InGaZnO<sub>4</sub> (amorphous, quench rate = 270 K/ps), O atom (neighbours Ga at 1.86 Å (which has 5 O), Ga at 1.86 Å (3 O), Ga at 2.16 Å (5 O); 3.13 Å from the defect) at an O vacancy (charge 0; the missing O was bonded to 1 In and 2 Ga; nearest metals Ga at 1.4 Å, Ga at 1.5 Å, In at 2.3 Å, In at 3.3 Å and In at 3.7 Å), 1 eV broadening, energy scale calibrated to ZnO's measured peak; r2SCAN with half a core hole (remark: not checked against measurements; a learned potential made the glass; includes a lasting rearrangement of the glass); peak cross-section of the O K-edge absorption (1st of 2 peaks) 0.99 Mb; peak cross-section of the O K-edge absorption (2nd of 2 peaks) 1.16 Mb